beta-InSe in P63/mmc | r2SCAN+rVV10 | D_calc 5.44 g/cm3 | E_hull (compound itself excluded from the hull) -41 meV per atom | atomisation energy per atom 3.33 eV/atom; vs experimental value: density 5.55 g/cm³ (hexagonal)
Y3IrAl3Ge2 in P-62m | DFT (r2SCAN) | modulus of rigidity 75 GPa | Young modulus 180 GPa